First-principles data

| crystal | system | theory | scissile Hf–I bond distance [angstrom] | Hf–I Mayer BO (bond cleaved in the reaction) | scissile B–Cl bond distance [angstrom] | B–Cl Mayer BO (bond cleaved in the reaction) | Hf-Cl internuclear distance for the bond formed in going from reactants to products [angstrom] | Mayer bond order of the new Hf–Cl bond made by the reaction |
|---|---|---|---|---|---|---|---|---|
| first-order saddle point on the gas-phase ligand-exchange pathway from HfI4 + BCl3 to HfClI3 + BCl2I | step 2 of 2 on the singlet surface | ωB97X-D3(BJ) | 2.98 | 0.49 | 2.45 | 0.33 | 2.42 | 0.86 |